Computed values

compound, symmetry, system, functional, remark, result
cubic cadmium selenide, "F4̄3m, cubic", -, HSE06 with spin–orbit coupling, -, intrinsic electrical conductivity divided by the relaxation time at 900 K 0.00093 ×10¹⁸ per Ω m s
arsenopyrite-type rhodium diphosphide, "P2₁/c, monoclinic", conduction electrons, r2SCAN with spin–orbit coupling, "The undoped crystal's own electrons and holes change the coefficient by 10 μV/K or more up to 10¹⁹ per cm³ at 600 K and up to 10²⁰ at 900 K, and the second set's often at heavier doping and lower temperature too. Those values, of which some even have their sign reversed, hang on the gap, and on giving electrons and holes the same relaxation time. r2SCAN usually makes a gap too narrow. HSE06 gives these bands a gap of 0.81 eV", thermopower at 900 K for a doping level of 1e+18 cm⁻³ 242 μV K⁻¹; thermopower at 900 K for a doping level of 1e+19 cm⁻³ 170 μV K⁻¹; thermopower at 900 K for a doping level of 1e+20 cm⁻³ -273 μV K⁻¹; thermopower at 900 K for a doping level of 1e+21 cm⁻³ -190 μV K⁻¹